* ordered Hf$_{0.25}$Zr$_{0.75}$Sb$_{0.5}$P$_{0.5}$ [P3m1, no. 156]: GGA-PBEsol bulk modulus B$_{0}$ 126 GPa
* V9Cu [Cmmm]: PET-OMat-S (machine-learned potential) bulk modulus B$_{0}$ 164 GPa